Calculated properties

hybrid DFT (HSE06) run on an O dangling bond (backed by one Si) near the interface of SiO2 on the polar faces of 4H-SiC, 3.3 Å into the amorphous SiO2 from interface 1, the Si face, (0001), of 4H-SiC against SiO2, total charge +1, reaction: O-H + H in a bond of the channel → bare O + H2 (remark: one path at one site in one model; the bonds that change differ from those named; an end point may not be fully relaxed; the path dips below its start; not checked against measurements) finished: energy of the initial state relative to the neutral dangling bond alone, H2 in the gas phase and a hole at the valence-band edge of 4H-SiC = -3.31 eV